First-principles data

With r²SCAN, we obtain for BaTiAs2 (P63/mmc) a mean density of states in a window of roughly ±0.2 eV centred on EF of 0.239 states/eV per atom.

With LDA, we obtain for hexagonal Al3CuIr2Y3 (P-62m) a mean density of states in a window of roughly ±0.2 eV centred on EF of 0.527 states/eV per atom.

Calculations on tetragonal AgPtTi (P4/nmm) with WC yield a mean density of states in a window of roughly ±0.2 eV centred on EF of 0.456 states/eV per atom.

Calculations on tetragonal Al2Ni3Ta (P4/mmm) with revTPSS yield a mean density of states in a window of roughly ±0.2 eV centred on EF of 0.663 states/eV per atom.

With OFR2, we obtain for orthorhombic AsNb3Sb3Ta (Pmm2) a mean density of states in a window of roughly ±0.2 eV centred on EF of 0.238 states/eV per atom.

Calculations on cubic BiCuZn (F-43m) (on the lattice of CuSnBi) with LDA yield a mean density of states in a window of roughly ±0.2 eV centred on EF of 0.425 states/eV per atom and an average electron speed at the Fermi level of 9.174 10⁵ m/s.

Calculations on cubic AuIr2 (Fd-3m) (on the lattice of Ni2Au) with GGA-PBEsol yield a mean density of states in a window of roughly ±0.2 eV centred on EF of 1.242 states/eV per atom, a polarization-averaged intraband plasma energy of 5.266 eV and a ρ0λ averaged over transport directions of 5.951 10⁻¹⁶ Ω m².

With WC, we obtain for cubic CuIrMgSc (F-43m) a mean density of states in a window of roughly ±0.2 eV centred on EF of 0.551 states/eV per atom and an average electron speed at the Fermi level of 4.930 10⁵ m/s.

Calculations on cubic OSc3Zr (Pm-3m) (on the lattice of Y3ZrO) with rSCAN yield a mean density of states in a window of roughly ±0.2 eV centred on EF of 1.838 states/eV per atom.

With TM, we obtain for cubic perovskite SrFeO3 (Pm-3m) (+4.5% uniaxial strain along [001]) a mean density of states in a window of roughly ±0.2 eV centred on EF of 0.226 states/eV per atom, a spin polarization near EF of -26.88 %, a highest spin magnetic moment among all atomic sites of 2.909 μ_B, an E_strained − E_unstrained of 15.00 meV atom⁻¹ and a uniaxial stress (+ tensile, − compressive) of 9.064 GPa. Measurements on unstrained SrFeO3 (perovskite, Pm-3m) find an ordered moment of 2.7 μB (for Fe, 77 K, helical spin structure).

With HSE06, we obtain for orthorhombic GeTiZr (Ima2) (on the lattice of TiNbGe) a mean density of states in a window of roughly ±0.2 eV centred on EF of 0.329 states/eV per atom.

Calculations on orthorhombic ordered Si0.5Ge0.125Sn0.375 (Pmm2) (at 0.5 GPa) with rev-vdW-DF2 yield a mean density of states in a window of roughly ±0.2 eV centred on EF of 0.042 states/eV per atom.

Calculations on Ti7GaN2 (Fm-3m) with AM05 yield a mean density of states in a window of roughly ±0.2 eV centred on EF of 1.027 states/eV per atom.

Calculations on cubic CdNi4Sc (F-43m) (on the lattice of ScNi4Zn) with HSE06 yield a mean density of states in a window of roughly ±0.2 eV centred on EF of 0.384 states/eV per atom.

Calculations on trigonal BCTa2 (P-3m1) (on the lattice of Ta2CN) with r²SCAN yield a mean density of states in a window of roughly ±0.2 eV centred on EF of 0.614 states/eV per atom.

With HSE12s, we obtain for tetragonal IrMoSr (P4/nmm) a mean density of states in a window of roughly ±0.2 eV centred on EF of 0.726 states/eV per atom, a shear modulus (VRH average) of 31.85 GPa, a Hill-averaged Young's modulus of 83.90 GPa, an elastic stiffness constant C11 of 181.4 GPa, an elastic stiffness constant C12 of 98.71 GPa and an elastic stiffness constant C13 of 47.98 GPa.